Computed values

With r²SCAN+rVV10, we obtain for TiHfSe<sub>3</sub> (Pbcn) a formation energy of -1.44 eV per atom.
Calculations on CaSc2Si2 (P2/c) with r2SCAN (remark: the magnetic order is undecided) yield a magnetic moment per atom of 0.13 μB per atom.
Calculations on TiY<sub>4</sub>Sb<sub>5</sub> (R-3m) with r²SCAN+rVV10 yield a formation energy of -1.19 eV per atom.
Calculations on Tc3Mn3Sn2 (Amm2) with r2SCAN yield a ρ<sub>calc</sub> of 9.03 g/cm³, a decomposition energy (negative if stable) of 86 meV/atom, a cohesive energy of 4.33 eV per atom and a D(E<sub>F</sub>) of 0.63 per eV per atom.